Calculated properties

According to r²SCAN+rVV10, antipolar orthorhombic (Pbca) Hf0.5Zr0.5O2 with La on 6.25% of the cation sites and P on 6.25% of the cation sites (stress-free, one quasi-random Hf14Zr14La2P2O64 cell) has an effective coordination number of P of 4.0, a d_mean(P), bond length of 1.555 Å, an effective coordination number of O of 3.0 and a d_mean(O), bond length of 2.064 Å.
At the r²SCAN+rVV10 level, Al₀.₇₅Sc₀.₂₅N in the layered hexagonal phase constrained to stay flat, with P replacing 4.17% of the anions (zero pressure, one Al₃₆Sc₁₂P₂N₄₆ SQS) shows an effective coordination number of P of 4.9 and a d_mean(P), bond length of 2.280 Å.
At the r²SCAN+rVV10 level, monoclinic Hf₀.₅Zr₀.₅O₂, space group P21/c, with Ga on 3.12% and P on 3.12% of cation sites (zero pressure, one Hf₁₅Zr₁₅GaPO₆₄ SQS) shows an effective coordination number of P of 4.0, a d_mean(P), bond length of 1.557 Å, an effective coordination number of O of 3.2 and a d_mean(O), bond length of 2.086 Å.